Calculated properties

## α-gallium nitride, F-on-N substitution, total magnetic moment 0 μB for q = +2 and 1 μB for q = +1
r2SCAN results
remark: one charge is never the lowest (negative U); one vibration describes it poorly; from an extrapolated curve; such barriers missed their lab check, and real ones can be far lower
classical electron capture barrier at charge +2 from the configuration coordinate diagram: 0.20 eV
Marcus barrier height for electron trapping at the defect with charge +2: 0.22 eV
E_b (Marcus), hole capture, q = +1: 0.38 eV